Simulation summary

1. YZnPO (P4/nmm): PBEsol energy of formation -1.91 eV/atom
2. BaRuTe (P-6m2): optB86b-vdW energy of formation -0.40 eV/atom
3. Cu2InScO4 (C2/m): r2SCAN energy of formation -1.94 eV/atom
4. LiBeZrAu (F-43m): PBEsol energy of formation -0.28 eV/atom
5. AgZn3InO5 (P1): MACE-MPA-0 (machine-learned potential) energy of formation -1.33 eV/atom
6. Pt2AuZn3 (P4/mmm): PET-OMAD-S (machine-learned potential) energy of formation -0.46 eV/atom
7. Ni2Al (Cmc2_1): LDA energy of formation -0.37 eV/atom
8. Tl2Pb2S3 (C2/m): LDA (remark: doubtful: it includes the strain energy of another functional's geometry) energy of formation -0.46 eV/atom
9. ZrSn2Se6 (R-3): optB88-vdW (remark: doubtful: it includes the strain energy of another functional's geometry) energy of formation -0.61 eV/atom
10. Cu2GaAlTe4 (I-4): PBEsol energy of formation -0.27 eV/atom
11. MgCdHgZnO4 (Cm): r2SCAN energy of formation -1.45 eV/atom
12. Cd2Mg2S3Se (Pmm2): PET-OMat-S (machine-learned potential) energy of formation -1.00 eV/atom
13. NaSbTi2O6 (C2/m): PBEsol energy of formation -2.41 eV/atom
14. MnAlSn (I4mm): RPA@PBEsol (remark: doubtful: it includes the strain energy of another functional's geometry) energy of formation -0.01 eV/atom
15. Ag2ZnPbO4 (I-4): GAM (remark: doubtful: it relaxed to a cell whose proportions differ from the given one's by over 8%) energy of formation -0.58 eV/atom
16. LiZrPtGa (F-43m): SCAN+rVV10 energy of formation -1.08 eV/atom